* Ba5Bi3 intermetallic [P63/mcm, No. 193], (0001) face, terminated by half a plane of Ba over Ba3Bi3: r2SCAN+rVV10 Δz of surface Ba (positive away from the slab center) -0.10 Å
* ZrCu5 intermetallic [F-43m, No. 216], (100) face, terminated by half a plane of Cu over 2 Cu: DFT-r2SCAN Δz of surface Cu (positive away from the slab center) -0.42 Å
* cubic double perovskite OsBa2NaO6(111) surface, terminated by half a plane of Na over Ba: DFT-r2SCAN Δz of surface Na (positive away from the slab center) -0.08 Å
* tetragonal dimolybdenum nitride(101) surface, terminated by MoN over Mo: DFT-r2SCAN Δz of surface Mo (positive away from the slab center) -0.15 Å, Δz of surface N (positive away from the slab center) -0.02 Å
* CaMoO4 [C2/m], (010) surface, ending in 2 O (out of 6 O) over Ca, half a plane of Mo, 4 O (out of 6 O) and Ca2Mo2O4: DFT-r2SCAN Δz of surface O (positive away from the slab center) 0.06 Å
* stannite-type CZGSe(001) surface, terminated by half a plane of Cu over 2 Se: DFT-r2SCAN Δz of surface Cu (positive away from the slab center) -1.11 Å
* barium hydroxybromide(101) surface [Pnma, No. 62], terminated by Br over H: DFT-r2SCAN Δz of surface Br (positive away from the slab center) -0.01 Å
* dimolybdenum carbide(101) surface [Pnnm, No. 58], terminated by Mo over C: DFT-r2SCAN Δz of surface Mo (positive away from the slab center) -0.33 Å